First-principles data

Within r²SCAN, V_O near the a-Al2O3/a-InGa3Zn2O8 interface (1.7 Å into the amorphous InGa3Zn2O8 from interface 2, total charge 0, reaction: the O vacancy + H2 → 2 H on its cations) (remark: one path at one site in one model; not checked against measurements) is found to have an initial-state energy on the reaction path, measured from the bare neutral site and isolated H2 of 0.50 eV and a final-state energy, E_FS, with the bare neutral site and H2 in the gas phase as the energy zero of 0.37 eV.

oxygen vacancy near the Si4O5N2/Si(001) interface (4.7 Å into the amorphous Si4O5N2 from interface 1, total charge 0, reaction: among the atoms of Si-Si + H2, a step that breaks H-H and forms Si-H and Si-H) was studied in r²SCAN (remark: one path at one site in one model; may include a change elsewhere in the stack; not checked against measurements), where its initial-state energy on the reaction path, measured from the bare neutral site and isolated H2 equals 0.11 eV and its final-state energy, E_FS, with the bare neutral site and H2 in the gas phase as the energy zero equals -2.53 eV.

a regular In–O bond near the a-SiO2/a-InGaZnO4 interface (model 2) (0.2 Å into the amorphous SiO2 from interface 2, total charge 0, reaction: In-O + H2 → In-H + H-O) was studied in RPBE (remark: one path at one site in one model; may include a change elsewhere in the stack; not checked against measurements), where its initial-state energy on the reaction path, measured from the bare neutral site and isolated H2 equals 0.19 eV, its relative energy of the transition state (zero: separated neutral site and H2 gas molecule) equals 1.40 eV and its final-state energy, E_FS, with the bare neutral site and H2 in the gas phase as the energy zero equals 1.13 eV.

V_O near the a-HfO2/a-InGa3Zn2O8 interface (2.6 Å into the amorphous InGa3Zn2O8 from interface 2, total charge 0, reaction: the O vacancy + H2 → 2 H on its cations) was studied in r²SCAN (remark: one path at one site in one model; the H2 is bound to the site; not checked against measurements), where its initial-state energy on the reaction path, measured from the bare neutral site and isolated H2 equals 0.99 eV, its relative energy of the transition state (zero: separated neutral site and H2 gas molecule) equals 1.37 eV and its final-state energy, E_FS, with the bare neutral site and H2 in the gas phase as the energy zero equals 0.20 eV.

Within r²SCAN, an O vacancy near the interface of amorphous HfO2 on amorphous Al2O3 (1.9 Å into the amorphous HfO2 from interface 1, total charge 0, reaction: the O vacancy + H2 → 2 H on its cations) (remark: one path at one site in one model; not checked against measurements) is found to have an initial-state energy on the reaction path, measured from the bare neutral site and isolated H2 of 0.12 eV, a relative energy of the transition state (zero: separated neutral site and H2 gas molecule) of 0.22 eV and a final-state energy, E_FS, with the bare neutral site and H2 in the gas phase as the energy zero of -1.18 eV.

Within RPBE, an O vacancy near the interface of HfO2/SiO2 on Si0.75Ge0.25(001) strained to Si (2.6 Å into the amorphous SiO2 from interface 1, the upper (001) face of Si0.75Ge0.25 against SiO2, total charge 0, reaction: among the atoms of Si-Si + H2, a step that breaks H-H and forms Hf-O, Si-H and Si-H) (remark: one path at one site in one model; the reactants have a lower arrangement; not checked against measurements) is found to have an initial-state energy on the reaction path, measured from the bare neutral site and isolated H2 of 0.57 eV.

a regular In-O bond near the interface of amorphous HfO2 on amorphous In3GaZn2O8 (2.3 Å into the amorphous In3GaZn2O8 from interface 1, total charge 0, reaction: In-O + H2 → In-H + H-O) was studied in r²SCAN (remark: one path at one site in one model; the bonds that change differ from those named; not checked against measurements), where its initial-state energy on the reaction path, measured from the bare neutral site and isolated H2 equals 0.43 eV, its relative energy of the transition state (zero: separated neutral site and H2 gas molecule) equals 1.51 eV and its final-state energy, E_FS, with the bare neutral site and H2 in the gas phase as the energy zero equals 1.12 eV.

Within HISS, a regular Si-O bond near the interface of SiO2 on the polar faces of 4H-SiC (0.1 Å into the amorphous SiO2 from interface 1, the Si face, (0001), of 4H-SiC against SiO2, total charge 0, reaction: Si-O + H2 → Si-H + H-O) (remark: one path at one site in one model; the reactants have a lower arrangement; not checked against measurements) is found to have an initial-state energy on the reaction path, measured from the bare neutral site and isolated H2 of 1.23 eV.

Within HSE06, an O vacancy near the interface of amorphous ZrO2 on amorphous Al2O3 (0.1 Å into the amorphous Al2O3 from interface 1, total charge 0, reaction: the O vacancy + H2 → 2 H on its cations) (remark: one path at one site in one model; the start was held apart, and is no minimum; the H2 is bound to the site; not checked against measurements) is found to have an initial-state energy on the reaction path, measured from the bare neutral site and isolated H2 of 0.77 eV.

Within HISS, an O-vacancy defect near the HfO2(100) (orthorhombic)/SiO2 (amorphous) interface (0.7 Å into the orthorhombic HfO2 from interface 1, total charge 0, reaction: among the atoms of the O vacancy + H2, a step that breaks O-Si and forms Hf-O and Hf-H) (remark: one path at one site in one model; the start was held apart, and is no minimum; not checked against measurements) is found to have an initial-state energy on the reaction path, measured from the bare neutral site and isolated H2 of -0.21 eV.

Within r2SCAN+rVV10, a regular Al–O linkage near the interface of an amorphous Al2O3 film on a bixbyite In2O3(001) surface (2.0 Å into the amorphous Al2O3 from interface 2, total charge 0, reaction: Al-O + H2 → Al-H + H-O) (remark: one path at one site in one model; may include a change elsewhere in the stack; an end point may not be fully relaxed; the path dips below its start; not checked against measurements) is found to have an initial-state energy on the reaction path, measured from the bare neutral site and isolated H2 of 2.02 eV.

Within HISS, a normal As–As bond in the vicinity of the In0.5Ga0.5As(001)/Al2O3 interface (In0.5Ga0.5As with As termination) (1.2 Å into the In0.5Ga0.5As from interface 2, the lower As-terminated (001) face of In0.5Ga0.5As against Al2O3, total charge 0, reaction: As-As + H2 → As-H + H-As) (remark: one path at one site in one model; not checked against measurements) is found to have an initial-state energy on the reaction path, measured from the bare neutral site and isolated H2 of 0.11 eV and a final-state energy, E_FS, with the bare neutral site and H2 in the gas phase as the energy zero of -0.11 eV.

Within RPBE, near-interface regular Zn–O bond, a-Al2O3 on a-In3GaZn2O8 (0.6 Å into the amorphous In3GaZn2O8 from interface 2, total charge 0, reaction: Zn-O + H2 → Zn-H + H-O) (remark: one path at one site in one model; may include a change elsewhere in the stack; the reactants have a lower arrangement; not checked against measurements) is found to have an initial-state energy on the reaction path, measured from the bare neutral site and isolated H2 of 2.06 eV.

V_O near the SiO2/Si0.75Ge0.25(001) interface, Si0.75Ge0.25 strained to Si (5.7 Å into the amorphous SiO2 from interface 1, total charge 0, reaction: Si-Si + H2 → Si-H + H-Si) was studied in RPBE (remark: one path at one site in one model; not checked against measurements), where its initial-state energy on the reaction path, measured from the bare neutral site and isolated H2 equals 0.95 eV, its relative energy of the transition state (zero: separated neutral site and H2 gas molecule) equals 2.70 eV and its final-state energy, E_FS, with the bare neutral site and H2 in the gas phase as the energy zero equals -0.19 eV.

Within HISS, an O vacancy near the interface of nitrided SiO2 on Si(001) (0.2 Å into the amorphous SiO2 from interface 1, total charge 0, reaction: Si-Si + H2 → Si-H + H-Si) (remark: one path at one site in one model; an end point may not be fully relaxed; the path dips below its start; not checked against measurements) is found to have an initial-state energy on the reaction path, measured from the bare neutral site and isolated H2 of 0.63 eV.

Within HSE06, an O vacancy near the interface of Hf0.5Zr0.5O2/SiO2 on Si(001) (0.1 Å into the amorphous Hf0.5Zr0.5O2 from interface 2, the first interface of SiO2 with Hf0.5Zr0.5O2, total charge 0, reaction: the O vacancy + H2 → 2 H on its cations) (remark: one path at one site in one model; an end point may not be fully relaxed; not checked against measurements) is found to have an initial-state energy on the reaction path, measured from the bare neutral site and isolated H2 of 1.19 eV, a relative energy of the transition state (zero: separated neutral site and H2 gas molecule) of 1.40 eV and a final-state energy, E_FS, with the bare neutral site and H2 in the gas phase as the energy zero of -0.59 eV.

Within r²SCAN, near-interface regular Ga–O bond, a-Al2O3 on a-InGaZn4O7 (0.3 Å into the amorphous InGaZn4O7 from interface 1, total charge 0, reaction: Ga-O + H2 → Ga-H + H-O) (remark: one path at one site in one model; an end point may not be fully relaxed; not checked against measurements) is found to have an initial-state energy on the reaction path, measured from the bare neutral site and isolated H2 of 1.11 eV and a relative energy of the transition state (zero: separated neutral site and H2 gas molecule) of 2.09 eV.

an S vacancy near the interface of amorphous HfO2 on monolayer WS2 (1.5 Å into the monolayer WS2 from interface 1, total charge 0, reaction: the S vacancy + H2 → 2 H on its cations) was studied in r2SCAN+rVV10 (remark: one path at one site in one model; not checked against measurements), where its initial-state energy on the reaction path, measured from the bare neutral site and isolated H2 equals 0.14 eV, its relative energy of the transition state (zero: separated neutral site and H2 gas molecule) equals 0.76 eV and its final-state energy, E_FS, with the bare neutral site and H2 in the gas phase as the energy zero equals -0.36 eV.

V_O near the a-HfO2/a-In2O3 interface (0.6 Å into the amorphous In2O3 from interface 1, total charge 0, reaction: the O vacancy + H2 → 2 H on its cations) was studied in r2SCAN+rVV10 (remark: one path at one site in one model; not checked against measurements), where its initial-state energy on the reaction path, measured from the bare neutral site and isolated H2 equals 0.49 eV, its relative energy of the transition state (zero: separated neutral site and H2 gas molecule) equals 1.61 eV and its final-state energy, E_FS, with the bare neutral site and H2 in the gas phase as the energy zero equals 0.60 eV.

near-interface regular Al–O bond, a-Al2O3 on a-InGaZnO4 (0.3 Å into the amorphous InGaZnO4 from interface 1, total charge 0, reaction: among the atoms of Al-O + H2, a step that breaks In-O, Zn-O, Zn-O and H-H and forms Zn-O, Zn-H, Zn-O and O-H) was studied in HSE06 (remark: one path at one site in one model; not checked against measurements), where its initial-state energy on the reaction path, measured from the bare neutral site and isolated H2 equals 0.45 eV and its final-state energy, E_FS, with the bare neutral site and H2 in the gas phase as the energy zero equals 1.27 eV.

an O vacancy near the interface of amorphous HfO2 on amorphous InGaZn4O7 (6.7 Å into the amorphous InGaZn4O7 from interface 1, total charge 0, reaction: the O vacancy + H2 → 2 H on its cations) was studied in HISS (remark: one path at one site in one model; not checked against measurements), where its initial-state energy on the reaction path, measured from the bare neutral site and isolated H2 equals 0.46 eV, its relative energy of the transition state (zero: separated neutral site and H2 gas molecule) equals 1.94 eV and its final-state energy, E_FS, with the bare neutral site and H2 in the gas phase as the energy zero equals 1.15 eV.

an O-vacancy defect near the Hf0.5Zr0.5O2(100) (orthorhombic)/SiO2 (amorphous) interface (5.0 Å into the amorphous SiO2 from interface 1, total charge 0, reaction: Si-Si + H2 → Si-H + H-Si) was studied in HISS (remark: one path at one site in one model; may include a change elsewhere in the stack; not checked against measurements), where its initial-state energy on the reaction path, measured from the bare neutral site and isolated H2 equals 0.02 eV, its relative energy of the transition state (zero: separated neutral site and H2 gas molecule) equals 2.25 eV and its final-state energy, E_FS, with the bare neutral site and H2 in the gas phase as the energy zero equals -0.77 eV.

Within HISS, a regular Al-O bond near the interface of Al2O3 on Ga-terminated GaAs(001) (1.2 Å into the amorphous Al2O3 from interface 1, the upper cation-terminated (001) face of GaAs against Al2O3, total charge 0, reaction: Al-O + H2 → Al-H + H-O) (remark: one path at one site in one model; not checked against measurements) is found to have an initial-state energy on the reaction path, measured from the bare neutral site and isolated H2 of 0.59 eV, a relative energy of the transition state (zero: separated neutral site and H2 gas molecule) of 1.21 eV and a final-state energy, E_FS, with the bare neutral site and H2 in the gas phase as the energy zero of 1.13 eV.

Within RPBE, a regular Si-O bond near the interface of SiO2 on Si0.5Ge0.5(001) strained to Si (0.6 Å into the Si0.5Ge0.5 from interface 1, total charge 0, reaction: Si-O + H2 → Si-H + H-O) (remark: one path at one site in one model; the reactants have a lower arrangement; not checked against measurements) is found to have an initial-state energy on the reaction path, measured from the bare neutral site and isolated H2 of 0.58 eV.